First-principles data

Calculations on a neutral Pd interstitial (Pd_i) in half-Heusler ZrPdSn (vs. pure elements, 24 atoms/cell) with MACE-MPA-0+D3(BJ) (machine-learned potential) yield a formation energy E_f of -0.3 eV.

With PET-OMat-S (machine-learned potential), we obtain for a neutral As vacancy (V_As) (site 2 of 4) in triclinic Ga5AlAs4Sb2 (P1, #1) (vs. pure elements, 24 atoms/cell) a formation energy E_f of 2.4 eV.

With PBE, we obtain for a neutral Zr vacancy (V_Zr) in beta-Zr2N2S (vs. pure elements, 40 atoms/cell) (remark: doubtful: it includes the strain energy of another functional's geometry) a formation energy E_f of 11.0 eV.

With r2SCAN, we obtain for neutral antisite Ga on the Sb sublattice (Ga_Sb) (next to 2 Ga and 2 In) in orthorhombic In5Ga2AlSb8 (Amm2, #38) (vs. pure elements, 32 atoms/cell) a formation energy E_f of 1.4 eV.